HSE06 on r2SCAN geometries predicts that an O atom (bonded to 3 In and 1 Zn at 2.04 to 2.23 Å) in amorphous In-Ga-Zn-O (In:Ga:Zn = 2:1:1) (pristine structure from quench run 6) (remark: such values missed their lab check; a learned potential made the glass) has a quadrupole coupling C_Q of ¹⁷O of -1.95 MHz.